[r²SCAN] hexagonal HfNi2Sb (P63/mmc, #194): plasma frequency ωp = 3.39 eV, rms Fermi velocity ⟨v_F²⟩^(1/2) = 3.15 ×10⁵ m/s, ρ0 × λ = 15.1 ×10⁻¹⁶ Ω m², lowest Drude plasma frequency = 2.09 eV, maximum Drude plasma frequency = 3.88 eV, resistivity–mean free path product along the best axis = 12.0 ×10⁻¹⁶ Ω m²
[r²SCAN] cubic CuIrRhSi (F-43m, #216): plasma frequency ωp = 5.89 eV, rms Fermi velocity ⟨v_F²⟩^(1/2) = 7.45 ×10⁵ m/s, ρ0 × λ = 11.1 ×10⁻¹⁶ Ω m²
[r²SCAN] monoclinic Li2MnSbSe4 (P2/m, #10): plasma frequency ωp = 2.19 eV, rms Fermi velocity ⟨v_F²⟩^(1/2) = 3.02 ×10⁵ m/s, ρ0 × λ = 32.5 ×10⁻¹⁶ Ω m², lowest Drude plasma frequency = 1.73 eV, maximum Drude plasma frequency = 2.51 eV, resistivity–mean free path product along the best axis = 25.3 ×10⁻¹⁶ Ω m²
[r2SCAN+rVV10] hexagonal BiHfSbZr (P-6m2, #187): plasma frequency ωp = 2.27 eV, rms Fermi velocity ⟨v_F²⟩^(1/2) = 3.75 ×10⁵ m/s, ρ0 × λ = 38.3 ×10⁻¹⁶ Ω m², lowest Drude plasma frequency = 1.79 eV, maximum Drude plasma frequency = 2.47 eV, resistivity–mean free path product along the best axis = 33.2 ×10⁻¹⁶ Ω m²
[r²SCAN] RuPd3Pt4 (I4/mmm): plasma frequency ωp = 3.72 eV, rms Fermi velocity ⟨v_F²⟩^(1/2) = 2.36 ×10⁵ m/s, ρ0 × λ = 9.89 ×10⁻¹⁶ Ω m², lowest Drude plasma frequency = 3.55 eV, maximum Drude plasma frequency = 3.80 eV, resistivity–mean free path product along the best axis = 9.61 ×10⁻¹⁶ Ω m²
[r²SCAN] tetragonal As3InLa2Ni4 (P-4m2, #115): plasma frequency ωp = 3.74 eV, rms Fermi velocity ⟨v_F²⟩^(1/2) = 4.45 ×10⁵ m/s, ρ0 × λ = 16.6 ×10⁻¹⁶ Ω m², lowest Drude plasma frequency = 3.11 eV, maximum Drude plasma frequency = 4.02 eV, resistivity–mean free path product along the best axis = 14.3 ×10⁻¹⁶ Ω m²
[r2SCAN+rVV10] tetragonal Br7Cs3In2 (I4/mmm, #139): plasma frequency ωp = 2.34 eV, rms Fermi velocity ⟨v_F²⟩^(1/2) = 6.80 ×10⁵ m/s, ρ0 × λ = 64.3 ×10⁻¹⁶ Ω m², lowest Drude plasma frequency = 0.05 eV, maximum Drude plasma frequency = 2.86 eV, resistivity–mean free path product along the best axis = 42.9 ×10⁻¹⁶ Ω m²
[r²SCAN] tetragonal LaMg4Zn2 (P42/mnm, #136): plasma frequency ωp = 3.35 eV, rms Fermi velocity ⟨v_F²⟩^(1/2) = 4.48 ×10⁵ m/s, ρ0 × λ = 21.3 ×10⁻¹⁶ Ω m², lowest Drude plasma frequency = 3.18 eV, maximum Drude plasma frequency = 3.67 eV, resistivity–mean free path product along the best axis = 18.4 ×10⁻¹⁶ Ω m²